Formula; Space group; Functional; Result
tetragonal Sc2VAuN; P4/mmm, no. 123; r²SCAN; "mean Bader basin volume (Sc) 10.4 Å³; mean Bader basin volume (V) 12.7 Å³; mean Bader basin volume (Au) 31.6 Å³; mean Bader basin volume (N) 12.5 Å³"
monoclinic C7H10F6O3; P21, no. 4; r2SCAN+rVV10; "mean Bader basin volume (C) 5.8 Å³; mean Bader basin volume (H) 4.8 Å³; mean Bader basin volume (O) 15.6 Å³; mean Bader basin volume (F) 14.9 Å³"
tetragonal LaNiRhSnAs; P4/nmm, no. 129; r²SCAN; "mean Bader basin volume (La) 21.3 Å³; mean Bader basin volume (Ni) 13.7 Å³; mean Bader basin volume (Rh) 21.6 Å³; mean Bader basin volume (Sn) 20.1 Å³; mean Bader basin volume (As) 20.0 Å³"
orthorhombic BaSn4Te5; Immm, no. 71; r2SCAN+rVV10; "mean Bader basin volume (Ba) 27.8 Å³; mean Bader basin volume (Sn) 26.9 Å³; mean Bader basin volume (Te) 41.4 Å³"
rhombohedral K4BaV6O18; R3c, no. 161; r²SCAN; "mean Bader basin volume (K) 20.4 Å³; mean Bader basin volume (Ba) 23.4 Å³; mean Bader basin volume (V) 7.7 Å³; mean Bader basin volume (O) 18.1 Å³"
NdOs2Si2; I4/mmm; r²SCAN; "mean Bader basin volume (Nd) 18.1 Å³; mean Bader basin volume (Os) 21.6 Å³; mean Bader basin volume (Si) 12.8 Å³"
K3PbIn3Br8; R-3m; r2SCAN+rVV10; "mean Bader basin volume (K) 22.0 Å³; mean Bader basin volume (Pb) 25.4 Å³; mean Bader basin volume (In) 32.4 Å³; mean Bader basin volume (Br) 42.8 Å³"
orthorhombic YMn2PN; Cmcm, no. 63; r²SCAN; "mean Bader basin volume (Y) 13.8 Å³; mean Bader basin volume (Mn) 11.4 Å³; mean Bader basin volume (P) 19.6 Å³; mean Bader basin volume (N) 13.5 Å³"
KZnPuTe3; Cmcm; r2SCAN+rVV10; "mean Bader basin volume (K) 22.5 Å³; mean Bader basin volume (Zn) 16.6 Å³; mean Bader basin volume (Pu) 22.8 Å³; mean Bader basin volume (Te) 46.1 Å³"
Y5Ni2Si; I4/mcm; r²SCAN; "mean Bader basin volume (Y) 18.6 Å³; mean Bader basin volume (Ni) 26.7 Å³; mean Bader basin volume (Si) 37.0 Å³"
trigonal La2Au6In; P-3m1, no. 164; r²SCAN; "mean Bader basin volume (La) 21.4 Å³; mean Bader basin volume (Au) 23.8 Å³; mean Bader basin volume (In) 18.3 Å³"
orthorhombic La6ScMg5; Cmmm, no. 65; r²SCAN; "mean Bader basin volume (La) 32.9 Å³; mean Bader basin volume (Sc) 36.4 Å³; mean Bader basin volume (Mg) 28.8 Å³"
triclinic C16H28N2O16S2; P-1, no. 2; r2SCAN+rVV10; "mean Bader basin volume (C) 9.4 Å³; mean Bader basin volume (H) 3.4 Å³; mean Bader basin volume (O) 17.4 Å³; mean Bader basin volume (N) 12.5 Å³; mean Bader basin volume (S) 5.2 Å³"
triclinic C14H11NO2; P-1, no. 2; r2SCAN+rVV10; "mean Bader basin volume (C) 9.3 Å³; mean Bader basin volume (H) 6.2 Å³; mean Bader basin volume (O) 15.7 Å³; mean Bader basin volume (N) 12.9 Å³"
Zr9O2N4; P-3c1; r²SCAN; "mean Bader basin volume (Zr) 16.3 Å³; mean Bader basin volume (O) 10.7 Å³; mean Bader basin volume (N) 12.0 Å³"
orthorhombic Ca5Au6; Immm, no. 71; r²SCAN; "mean Bader basin volume (Ca) 14.0 Å³; mean Bader basin volume (Au) 35.2 Å³"
Y6PtAs2Te3; C2/m; r2SCAN+rVV10; "mean Bader basin volume (Y) 16.2 Å³; mean Bader basin volume (Pt) 36.5 Å³; mean Bader basin volume (As) 33.9 Å³; mean Bader basin volume (Te) 40.2 Å³"
monoclinic K2Cd3Cl8; C2/m, no. 12; r2SCAN+rVV10; "mean Bader basin volume (K) 21.1 Å³; mean Bader basin volume (Cd) 15.9 Å³; mean Bader basin volume (Cl) 32.2 Å³"
monoclinic CsGdP4O12; P21/c, no. 14; r²SCAN; "mean Bader basin volume (Cs) 35.0 Å³; mean Bader basin volume (Gd) 14.0 Å³; mean Bader basin volume (P) 2.9 Å³; mean Bader basin volume (O) 15.6 Å³"
cubic Rb2LaNpO6; Fm-3m, no. 225; r²SCAN; "mean Bader basin volume (Rb) 23.8 Å³; mean Bader basin volume (La) 18.7 Å³; mean Bader basin volume (Np) 13.1 Å³; mean Bader basin volume (O) 15.6 Å³"
cubic LiScPdIn; F-43m, no. 216; r²SCAN; "mean Bader basin volume (Li) 3.5 Å³; mean Bader basin volume (Sc) 12.4 Å³; mean Bader basin volume (Pd) 27.4 Å³; mean Bader basin volume (In) 26.4 Å³"
La4Ir2Zn; Cm; r²SCAN; "mean Bader basin volume (La) 26.9 Å³; mean Bader basin volume (Ir) 31.9 Å³; mean Bader basin volume (Zn) 30.3 Å³"
Cm2O2(CN2); P-3m1; r²SCAN; "mean Bader basin volume (Cm) 17.9 Å³; mean Bader basin volume (C) 8.0 Å³; mean Bader basin volume (O) 13.5 Å³; mean Bader basin volume (N) 18.0 Å³"
Ba4Pt3Ga; Pmm2; r²SCAN; "mean Bader basin volume (Ba) 29.4 Å³; mean Bader basin volume (Pt) 34.5 Å³; mean Bader basin volume (Ga) 29.4 Å³"
orthorhombic MnO2 (manganese dioxide); Pbcn, no. 60; r2SCAN+U; "mean Bader basin volume (Mn) 6.6 Å³; mean Bader basin volume (O) 10.4 Å³"
monoclinic Y2V4Al3C3; C2/c, no. 15; r²SCAN; "mean Bader basin volume (Y) 14.2 Å³; mean Bader basin volume (V) 10.7 Å³; mean Bader basin volume (Al) 20.6 Å³; mean Bader basin volume (C) 12.6 Å³"
monoclinic NaAc2NbO6; P21/c, no. 14; r²SCAN; "mean Bader basin volume (Na) 7.4 Å³; mean Bader basin volume (Ac) 21.4 Å³; mean Bader basin volume (Nb) 8.7 Å³; mean Bader basin volume (O) 14.4 Å³"
monoclinic Ho2CoGe2; C2/m, no. 12; r²SCAN; "mean Bader basin volume (Ho) 17.0 Å³; mean Bader basin volume (Co) 16.0 Å³; mean Bader basin volume (Ge) 23.4 Å³"
orthorhombic Li2MnPoO6; Pnn2, no. 34; r²SCAN; "mean Bader basin volume (Li) 3.0 Å³; mean Bader basin volume (Mn) 6.7 Å³; mean Bader basin volume (Po) 12.0 Å³; mean Bader basin volume (O) 13.5 Å³"
monoclinic Au2BiP2; C2/m, no. 12; r²SCAN; "mean Bader basin volume (Au) 22.9 Å³; mean Bader basin volume (Bi) 26.9 Å³; mean Bader basin volume (P) 19.5 Å³"
rhombohedral PbMn(SeO4)2; R32, no. 155; r2SCAN+U; "mean Bader basin volume (Pb) 21.3 Å³; mean Bader basin volume (Mn) 10.9 Å³; mean Bader basin volume (Se) 8.1 Å³; mean Bader basin volume (O) 14.3 Å³"
Sr3RhAu; P21/c; r²SCAN; "mean Bader basin volume (Sr) 23.4 Å³; mean Bader basin volume (Rh) 41.5 Å³; mean Bader basin volume (Au) 46.5 Å³"